First-principles data

Q: What does DFT (r2SCAN) give for Na$_{2}$HgSn (P6$_{3}$/mmc)?
A: The elastic shear modulus is 19 GPa and the elastic modulus (E) is 46 GPa.

Task: estimate the DFT (r2SCAN) result for ZrCuGe (Pnma).
Answer: elastic shear modulus 79 GPa and elastic modulus (E) 200 GPa

Measurements on Si2ON2 (Cmc21) find a shear modulus of 100 GPa (ceramic, 99.6% dense) and a Young's modulus of 230 GPa (ceramic, extrapolated to zero porosity, MgO additive, ultrasonic phase comparison).
Q: What does DFT (r2SCAN) give for Si$_{2}$ON$_{2}$ (Cmc2$_{1}$)?
A: The elastic shear modulus is 102 GPa and the elastic modulus (E) is 244 GPa.

Q: What does DFT (r2SCAN) give for Tl$_{3}$TmU$_{3}$O$_{12}$ (R$\bar{3}$m)?
A: The elastic shear modulus is 61 GPa and the elastic modulus (E) is 160 GPa.